We ran GGA-PBEsol on Rb2SrCdAs2 (P-4m2) and found that its orientationally averaged effective hole mass (harmonic average) is 0.882 m_0, its G_H is 12.83 GPa, its polycrystalline Young's modulus (Hill) is 32.74 GPa, its c11 is 47.15 GPa and its c12 is 16.02 GPa. We ran DFT-LDA on trigonal ordered LuTlS0.5Se1.5 (P3m1, trigonal) and found that its orientationally averaged effective hole mass (harmonic average) is 0.265 m_0. When cubic SnMgF6 (Fm-3m, cubic) is calculated with DFT-LDA (remark: doubtful), the orientationally averaged effective hole mass (harmonic average) is 2.613 m_0. We ran GGA-PBEsol on orthorhombic B2S3 (Cmc2_1, orthorhombic) and found that its orientationally averaged effective hole mass (harmonic average) is 0.447 m_0, its G_H is 69.89 GPa, its polycrystalline Young's modulus (Hill) is 161.2 GPa, its VRH Poisson's ratio is 0.153 and its isotropic aggregate V_P is 7.788 km/s. When trigonal HgSnS2 (P-3m1, trigonal) is calculated with TASK, the orientationally averaged effective hole mass (harmonic average) is 0.657 m_0. When monoclinic ordered In0.6Ga0.4As0.8P0.2 (Cm, monoclinic) is calculated with SCAN+rVV10 (remark: doubtful: the cell isn't fully relaxed), the orientationally averaged effective hole mass (harmonic average) is 0.055 m_0 and the mixing energy relative to Ga5As4P and In5As4P in the Imm2 structure is 19.57 meV per atom. We ran vdW-DF3-opt1 on monoclinic TlSrClBr2 (P2_1/m, monoclinic) and found that its orientationally averaged effective hole mass (harmonic average) is 1.758 m_0. When tetragonal CdLiKS2 (I-4m2, tetragonal) is calculated with r²SCAN, the orientationally averaged effective hole mass (harmonic average) is 0.848 m_0. We ran r²SCAN on rhombohedral In2ScRbI6 (R3, rhombohedral) and found that its orientationally averaged effective hole mass (harmonic average) is 0.873 m_0. When monoclinic NaHTe (P2_1/m, monoclinic) is calculated with r2SCAN+D3(BJ) (remark: doubtful), the orientationally averaged effective hole mass (harmonic average) is 0.566 m_0. When rhombohedral Al2ScLuO6 (R3, rhombohedral) is calculated with r2SCAN+D3(BJ)-ATM (remark: doubtful), the orientationally averaged effective hole mass (harmonic average) is 1.021 m_0. We ran GGA-PBEsol on tetragonal MgSrS2 (P4/mmm, tetragonal) and found that its orientationally averaged effective hole mass (harmonic average) is 0.430 m_0, its G_H is 38.87 GPa, its polycrystalline Young's modulus (Hill) is 96.25 GPa, its c11 is 110.6 GPa and its c12 is 48.26 GPa. We ran BEEF-vdW on tetragonal Ga2MgGeN4 (I-42m, tetragonal) and found that its orientationally averaged effective hole mass (harmonic average) is 0.499 m_0, its G_H is 93.02 GPa, its polycrystalline Young's modulus (Hill) is 232.8 GPa, its c11 is 235.8 GPa and its c12 is 112.3 GPa. We ran EV93 on rhombohedral Sn3Mg5Se8 (R-3m, rhombohedral) and found that its orientationally averaged effective hole mass (harmonic average) is 0.560 m_0. We ran HSE on monoclinic GaIn2Cu3O6 (C2/m, monoclinic) (remark: doubtful) and found that its orientationally averaged effective hole mass (harmonic average) is 4.450 m_0. We ran r²SCAN on KNa2VO4 (I-42m) (remark: doubtful) and found that its orientationally averaged effective hole mass (harmonic average) is 3.653 m_0. We ran r²SCAN on rhombohedral LaLiNI (R3m, rhombohedral) and found that its orientationally averaged effective hole mass (harmonic average) is 1.286 m_0. When hexagonal LiScO2 (P6_3/mmc, hexagonal) is calculated with MS0, the orientationally averaged effective hole mass (harmonic average) is 1.205 m_0. When rhombohedral NbLa2NaO6 (R3, rhombohedral) is calculated with r²SCAN, the orientationally averaged effective hole mass (harmonic average) is 2.761 m_0. We ran mBJ on PbSb2O6-type CaSb2O6 (remark: doubtful) and found that its orientationally averaged effective hole mass (harmonic average) is 4.180 m_0. We ran DFT-LDA on monoclinic ordered GaAlTe1.5S1.5 (Cm, monoclinic) and found that its orientationally averaged effective hole mass (harmonic average) is 0.483 m_0 and its mixing energy relative to GaAlS3 and GaAlTe3 in the Cmc21 structure is 46.15 meV per atom. When Al4PAs2Sb (R3m) is calculated with GGA-PBEsol, the orientationally averaged effective hole mass (harmonic average) is 0.263 m_0, the G_H is 37.12 GPa, the polycrystalline Young's modulus (Hill) is 94.42 GPa, the c11 is 124.8 GPa and the c12 is 43.35 GPa. When Ag2GaBSe4 (I-4) is calculated with PBEsol+D3 (remark: doubtful), the orientationally averaged effective hole mass (harmonic average) is 0.644 m_0. We ran SCAN+rVV10 on CaS2O6 (R3) (remark: doubtful) and found that its orientationally averaged effective hole mass (harmonic average) is 1.985 m_0. When BeZnSi2P4 (I-4) is calculated with HSE, the orientationally averaged effective hole mass (harmonic average) is 0.306 m_0. We ran GLLB-SC on trigonal ZrSiC2 (P3m1, trigonal) and found that its orientationally averaged effective hole mass (harmonic average) is 0.477 m_0. We ran HISS on tetragonal AlFeLa2O6 (I4/m, tetragonal) (remark: not the ground state) and found that its orientationally averaged effective hole mass (harmonic average) is 1.525 m_0 and its largest local spin magnetic moment μ_spin is 4.206 μ_B. We ran r²SCAN on monoclinic ScNa2PS4 (P2/m, monoclinic) and found that its orientationally averaged effective hole mass (harmonic average) is 0.406 m_0. When Na2InGaH4 (Amm2) is calculated with TASK, the orientationally averaged effective hole mass (harmonic average) is 0.263 m_0. We ran r2SCAN+rVV10 on orthorhombic MgHgBeSe3 (Imm2, orthorhombic) and found that its orientationally averaged effective hole mass (harmonic average) is 0.351 m_0. When monoclinic CdMg2C3N6 (C2/m, monoclinic) is calculated with MGGAC, the orientationally averaged effective hole mass (harmonic average) is 1.076 m_0. When tetragonal Al6GaSb7 (I-4m2, tetragonal) is calculated with DFT-LDA, the orientationally averaged effective hole mass (harmonic average) is 0.190 m_0.